alpha-quartz GeO$_{2}$, pair made of Ge-site Y and a H interstitial defect ($\mathrm{Y_{Ge}}$–$\mathrm{H_{i}}$), charge +1, spin 1/2, about C1 symmetry / DD-PBE0 on HSE06 geometries (remark: a lower, rearranged state exists) / net spin on all the Ge atoms -0.01 electrons / net spin on all the H atoms 0.00 electrons / net spin on all the O atoms 1.01 electrons / net spin on all the Y atoms 0.00 electrons